First-principles data

At the PBEsol level, the (100) face of RbAuO₂ (rubidium gold oxide) (No. 63) (slab thickness = 11.8 Å) shows a mean NN distance of 2.186 Å, a slab thickness between the outermost nuclei of 9.387 Å and a closest atom–atom distance of 2.003 Å. At the PBEsol level, a (0001)-oriented film of In (thickness ≈ 8 Å, Ag substituted for the outermost In) shows a mean NN distance of 2.838 Å, a thickness between the outermost atoms of 4.204 Å and a nearest-neighbour distance from a substitution site to the rest of the slab of 2.838 Å. At the PBE level, the Nb₂SiC (110) surface (No. 123) (slab thickness = 4.8 Å) shows a mean NN distance of 2.244 Å, a slab thickness between the outermost nuclei of 3.613 Å and a closest atom–atom distance of 2.002 Å. At the PBEsol level, the (11-20) face of Pd-Au-Sn compound PdAuSn₂ (No. 164) (slab thickness = 6.2 Å) shows a mean NN distance of 2.685 Å, a slab thickness between the outermost nuclei of 4.044 Å and a closest atom–atom distance of 2.639 Å. According to PBEsol, the (11-20) face of Co₂NiSi₆ (cobalt nickel silicide) (No. 164) (slab thickness = 5.6 Å) has a mean NN distance of 2.283 Å, a slab thickness between the outermost nuclei of 3.836 Å and a closest atom–atom distance of 2.265 Å. According to PBEsol, the (010) face of Ag-Cu-Sn compound Ag₂CuSn (No. 11) (slab thickness = 6.9 Å) has a mean NN distance of 2.731 Å, a slab thickness between the outermost nuclei of 4.926 Å and a closest atom–atom distance of 2.643 Å. According to PBEsol, the WSnS₂Te₂ (110) surface (No. 44) (slab thickness = 5.4 Å) has a mean NN distance of 2.491 Å, a slab thickness between the outermost nuclei of 5.452 Å and a closest atom–atom distance of 2.241 Å. At the r2SCAN level, the (111) surface of Ca2Si (Fm-3m) (8.3 Å film) shows a mean NN distance of 3.096 Å, a slab thickness between the outermost nuclei of 6.154 Å and a closest atom–atom distance of 3.087 Å. According to PBEsol, the monoclinic WP₂ (100) surface (slab thickness = 11.1 Å) has a mean NN distance of 2.405 Å, a slab thickness between the outermost nuclei of 9.435 Å and a closest atom–atom distance of 2.239 Å. At the PBEsol level, the GeBiTe₂ (11-20) surface (No. 166) (slab thickness = 4.1 Å) shows a mean NN distance of 2.785 Å, a slab thickness between the outermost nuclei of 2.238 Å and a closest atom–atom distance of 2.714 Å. According to LDA, the (100) surface of BiCuSeO (P4/nmm) (3.9 Å film) has a mean NN distance of 2.196 Å, a slab thickness between the outermost nuclei of 2.069 Å and a closest atom–atom distance of 2.081 Å. According to PBEsol, the cubic PbF₂ (111) surface (slab thickness = 17.0 Å) has a mean NN distance of 2.490 Å, a slab thickness between the outermost nuclei of 14.94 Å and a closest atom–atom distance of 2.446 Å. At the PBEsol level, the (100) face of CsAg₃S₂ (cesium silver sulfide) (No. 12) (slab thickness = 14.6 Å) shows a mean NN distance of 2.609 Å, a slab thickness between the outermost nuclei of 14.59 Å and a closest atom–atom distance of 2.287 Å. According to PBE, the (110) face of orthorhombic tridymite (SiO₂) (No. 20) (slab thickness = 8.8 Å) has a mean NN distance of 1.613 Å, a slab thickness between the outermost nuclei of 6.646 Å and a closest atom–atom distance of 1.547 Å. At the LDA level, the (11-20) surface of Pb3SSeTe (P3m1) (8.6 Å film) shows a mean NN distance of 2.794 Å, a slab thickness between the outermost nuclei of 6.764 Å and a closest atom–atom distance of 2.705 Å. At the PBEsol level, the In₂PSb (11-20) surface (No. 160) (slab thickness = 8.7 Å) shows a mean NN distance of 2.605 Å, a slab thickness between the outermost nuclei of 7.695 Å and a closest atom–atom distance of 2.526 Å. At the PBEsol level, the (010) surface of InGaN2 (Pmc21) (17.5 Å film) shows a mean NN distance of 1.986 Å, a slab thickness between the outermost nuclei of 15.42 Å and a closest atom–atom distance of 1.932 Å. According to PBEsol, the (11-20) surface of ZrTiN2 (R-3m) (7.8 Å film) has a mean NN distance of 2.057 Å, a slab thickness between the outermost nuclei of 6.102 Å and a closest atom–atom distance of 1.957 Å. At the PBE level, the (11-20) surface of Zr3MoN4 (P-6m2) (6.2 Å film) shows a mean NN distance of 2.119 Å, a slab thickness between the outermost nuclei of 4.667 Å and a closest atom–atom distance of 2.022 Å. At the PBEsol level, the (110) face of V-Fe compound VFe (No. 221) (slab thickness = 8.0 Å) shows a mean NN distance of 2.382 Å, a slab thickness between the outermost nuclei of 6.140 Å and a closest atom–atom distance of 2.290 Å. According to PBEsol, the L11 NiCu (11-20) surface (slab thickness = 7.4 Å) has a mean NN distance of 2.397 Å, a slab thickness between the outermost nuclei of 6.143 Å and a closest atom–atom distance of 2.343 Å. According to PBEsol, the (100) face of SrCuZnGe₂ (strontium copper zinc germanide) (No. 119) (slab thickness = 6.3 Å) has a mean NN distance of 2.600 Å, a slab thickness between the outermost nuclei of 4.696 Å and a closest atom–atom distance of 2.433 Å. According to PBE, the (100) surface of GeSiO4 (Cmmm) (6.1 Å film) has a mean NN distance of 1.755 Å, a slab thickness between the outermost nuclei of 5.848 Å and a closest atom–atom distance of 1.672 Å. According to PBEsol, the (100) surface of CoNiSi4 (C2/m) (18.5 Å film) has a mean NN distance of 2.283 Å, a slab thickness between the outermost nuclei of 16.75 Å and a closest atom–atom distance of 2.247 Å. According to PBE, the (0001) face of Rh-Pd compound RhPd₂ (No. 164) (slab thickness = 6.7 Å) has a mean NN distance of 2.728 Å, a slab thickness between the outermost nuclei of 4.425 Å and a closest atom–atom distance of 2.728 Å. At the PBEsol level, a (100) film of TiNbO4 (about 13 Å thick ({110} on the underlying tetragonal axes), with Se for the outermost O) shows a mean NN distance of 1.993 Å, a thickness between the outermost atoms of 14.49 Å and a nearest-neighbour distance from a substitution site to the rest of the slab of 2.488 Å. At the PBE level, the (10-10) surface of δ-Ni2Al3 (P-3m1) (7.0 Å film) shows a mean NN distance of 2.381 Å, a slab thickness between the outermost nuclei of 5.602 Å and a closest atom–atom distance of 2.326 Å. According to PBE, the (11-20) face of Y-Cd compound YCd₂ (No. 191) (slab thickness = 9.9 Å) has a mean NN distance of 3.034 Å, a slab thickness between the outermost nuclei of 7.788 Å and a closest atom–atom distance of 2.814 Å. According to PBEsol, a (110)-oriented film of GaAs (gallium arsenide) (thickness ≈ 8 Å, P substituted for the outermost As) has a mean NN distance of 2.378 Å, a thickness between the outermost atoms of 6.188 Å and a nearest-neighbour distance from a substitution site to the rest of the slab of 2.359 Å. At the PBEsol level, a (10-10) film of Na3Bi (about 9 Å thick, with Li for the outermost Na) shows a mean NN distance of 2.868 Å, a thickness between the outermost atoms of 6.391 Å and a nearest-neighbour distance from a substitution site to the rest of the slab of 2.646 Å. According to PBEsol, the (110) surface of L10 PdAu (P4/mmm) (6.0 Å film) has a mean NN distance of 2.798 Å, a slab thickness between the outermost nuclei of 4.040 Å and a closest atom–atom distance of 2.785 Å. According to PBEsol, the (010) surface of FeB-type YNi (Pnma) (4.1 Å film) has a mean NN distance of 2.458 Å, a slab thickness between the outermost nuclei of 2.088 Å and a closest atom–atom distance of 2.293 Å.